1. CrMo₂W (space group P4/mmm), (110) slab, 6.5 Å slab: r2SCAN+rVV10 N(E) within ~0.2 eV of EF 0.875 states/eV per atom